Computed values

MS-B86bl gives CsNaTe [P-6m2] an enthalpy of formation of -1.00 eV/atom.